DFT results

WS2 (tungsten(IV) sulfide), substitutional Cl impurity at the S site in a sheet, substituted fraction x = 1/24 | DFT-PBE (remark: doubtful) | substitution energy E_sub: 1.7 eV